Calculated properties

## TiPtPd2Si4 in Pm
PBEsol results
density of states N(E) averaged over approximately EF ± 0.2 eV: 0.471 states/eV per atom

## bismuth monoselenide in P6_3/mmc, constrained to the InSe lattice
r²SCAN results
remark: doubtful
density of states N(E) averaged over approximately EF ± 0.2 eV: 0.519 states/eV per atom
average Fermi velocity: 7.359 10⁵ m/s

## CdSnSe2 in P4mm, constrained to the CdSnS2 lattice
TPSS results
density of states N(E) averaged over approximately EF ± 0.2 eV: 0.310 states/eV per atom

## MnP-type iron monophosphide
PBE results
remark: doubtful
density of states N(E) averaged over approximately EF ± 0.2 eV: 0.229 states/eV per atom

## Zr4GeAlC2 in P-6m2
rev-vdW-DF2 results
density of states N(E) averaged over approximately EF ± 0.2 eV: 0.361 states/eV per atom

## strontium digallide in P6/mmm
PBE results
density of states N(E) averaged over approximately EF ± 0.2 eV: 0.468 states/eV per atom
average Fermi velocity: 5.153 10⁵ m/s

## V3MoO6 in R3, biaxially strained by +1.6% in the (0001) plane
r²SCAN results
remark: doubtful
density of states N(E) averaged over approximately EF ± 0.2 eV: 0.455 states/eV per atom
spin polarisation in the vicinity of the Fermi level: 96.56 %
maximum local spin moment: 1.980 μ_B
strain energy Es: 3.084 meV atom⁻¹
⟨σ∥⟩ (tension positive): 3.541 GPa

## Ni2ZnTi in Fm-3m
r²SCAN results
density of states N(E) averaged over approximately EF ± 0.2 eV: 0.703 states/eV per atom
average Fermi velocity: 3.794 10⁵ m/s
isotropic shear modulus μ (Hill approximation): 57.22 GPa
Hill-averaged Young's modulus: 155.0 GPa
elastic stiffness coefficient c11: 208.1 GPa
elastic stiffness coefficient c12: 162.9 GPa